Calculated properties

Compound, Symmetry, System, Method, Remark, Result
C11b MoSi₂ (1 0 -1)/(-3 3 -2) 83° asymmetric grain boundary, -, -, r2SCAN, -, excess volume per area 0.25 Å; shortest Si-Si distance 2.35 Å; shortest Si-Mo distance 2.43 Å; shortest Mo-Mo distance 2.99 Å
Al(N(CH3)2)2(acac) adsorbed on Al/Ni-terminated NiAl(110), -, acac: acetylacetonate, rev-vdW-DF2, this method missed its lab check on binding energies, harmonic free energy of adsorption at 10 Pa (200 °C) -0.41 eV; harmonic free energy of adsorption at 10 Pa (300 °C) -0.08 eV; harmonic free energy of adsorption at 10 Pa (400 °C) 0.25 eV
interstitial H near the interfaces of the Hf₀.₅Zr₀.₅O₂/SiO₂ stack on Si(001), -, "6.5 Å into the Si from interface 1, the upper (001) face of Si against SiO2, bonded to 2 Si at charge +1, bonded to 1 Si at charge -1", TASK, one site in one model; its depth differs with its charge; the same calculation in HSE06 missed its lab check, effective correlation energy U (charge 0) -0.10 eV
elementary step SiClI₂* → SiClI* + I* on the Si-terminated (011) surface of PtSi (axes b < a < c), -, -, rev-vdW-DF2, not checked against measurements; a bond is so stretched that an adsorbate may be little more than its pieces, reaction energy (each species adsorbed separately) -0.16 eV
the gas-phase reaction ZnMe(NEt2) → ZnMe(NHEt) + C2H4, -, -, ωB97M-V//PBE0-D3(BJ), not checked against measurements, reaction enthalpy at 298 K 81.3 kJ/mol; Gibbs energy of reaction at 298 K and 1 bar 30 kJ/mol; Gibbs energy of reaction at 500 K and 1 bar -6 kJ/mol; Gibbs energy of reaction at 700 K and 1 bar -42 kJ/mol
zinc-blende GaAs, -, "Hf substitutional on Ga, charge +1, no free-carrier scattering, 1e20 defects/cm³", r²SCAN + T-matrix and Boltzmann transport, this method missed its lab check on dopants that give free carriers; the defect's scattering is probably a little low, mean phonon-defect scattering rate from the force-constant change alone (0.5 THz) 0.060 ns⁻¹; mean phonon-defect scattering rate from the force-constant change alone (1 THz) 1.3 ns⁻¹; mean phonon-defect scattering rate from the force-constant change alone (1.5 THz) 11 ns⁻¹; mean phonon-defect scattering rate from the force-constant change alone (2 THz) 58 ns⁻¹; mean phonon-defect scattering rate from the force-constant change alone (3 THz) 33 ns⁻¹; mean phonon-defect scattering rate from the force-constant change alone (4 THz) 4.7 ns⁻¹
monoclinic ordered Hf₀.₅Zr₀.₅O₂, #7, "Fe substitutional on Hf, polar orthorhombic phase, Hf and Zr in alternate (001) planes, charge 0, spin 3, about C1 symmetry, nucleus: O with 1 Fe at 2.09 Å, 1 Hf at 2.31 Å and 1 Zr at 2.32 Å, 2.09 Å from the atom with the most spin", HSE06, "a lower, rearranged state exists", isotropic ¹⁷O hyperfine coupling a -15.4 MHz; axial ¹⁷O hyperfine coupling b (A∥ = a + 2b) -19.5 MHz; quadrupole coupling eQVzz/h of ¹⁷O -13.4 MHz; field-gradient asymmetry η 0.17; net spin on the atom (in its Voronoi cell) 0.900 electrons; net s spin on the atom (in its PAW sphere) 0.017 electrons
ZnEt2 adsorbed on bare β-Si3N4(0001), -, "coverage 0.67 per nm², reacted: split into ZnC2H5 (on N and Si) and C2H5 (on Si), 1 Zn-C bond opened", r²SCAN+rVV10, "not checked against measurements; the surface is metastable, as it has a lower form; other products may be lower", reactive adsorption energy from the gas (negative if exothermic) -4.42 eV